DFT results

Within r2SCAN+rVV10, Li4Pd2Sn in R-3m is found to have a mean surface energy of the equilibrium shape of 0.897 J/m², a flatness of the equilibrium shape of 1.16, an elongation of the equilibrium shape of 1, a sphericity of the equilibrium shape of 0.96 and a formation energy of a 5 nm particle of -0.310 eV per atom.
the magnesium cadmium telluride MgCd₂Te₃ in Cc was studied in r2SCAN+rVV10, where its share of the equilibrium shape on its main form of face equals 33 % and its sphericity of the equilibrium shape equals 0.90.